{"formula": "Re₂₅Cd₄", "sg": "I-43m, No. 217", "case": "(100)-oriented surface", "xc": "r²SCAN", "work function [eV]": 4.6}